Simulation summary

| Crystal | Symmetry | Method | Remark | Formation energy per atom [eV per atom] |
|---|---|---|---|---|
| Na2SnO2 | P212121, orthorhombic | PBE+D3(BJ) | doubtful: it includes the strain energy of another functional's geometry | -1.51 |